First-principles data

At the PBEsol level, a single N atom adsorbed on Cu(110) (remark: the same calculation in r2SCAN+rVV10 missed its lab check on barriers) shows a hopping diffusion barrier in the easiest direction of 0.368 eV and a hopping diffusion barrier in the second easiest direction of 0.954 eV. According to PBEsol ΔSCF on r2SCAN+rVV10 geometries, an N atom (in C6H14NSi; bonded to 2 C and Si; accepting an H bond from O) of the adsorbed product of the step O-H* + SiMe3(NC4H8) → O-SiMe2(NC4H8)* + CH4 on SiO2(101) (α-cristobalite, single SiOH: 4.9 nm⁻²) (0.61 nm⁻² coverage) (remark: its lab check passed, but had no case like this; the product may have lower forms) has a core-level N 1s binding energy (from the vacuum level of the adsorbate-free surface, calibrated to one measured line) of 404.43 eV.